Calculated properties

When GaLa₃ (space group P6₃/mmc) is calculated with DFT-PBE, the lowest Drude plasma frequency in any crystal direction is 2.99 eV, the maximum directional plasma frequency ωp,max is 3.62 eV, the √⟨v_F²⟩ is 3.24 10⁵ m/s, the ρλ product is 14.5 10⁻¹⁶ Ω m², the ρ × λ (best axis) is 13.1 10⁻¹⁶ Ω m² and the product of bulk resistivity and mean free path along the least favourable axis is 18.7 10⁻¹⁶ Ω m².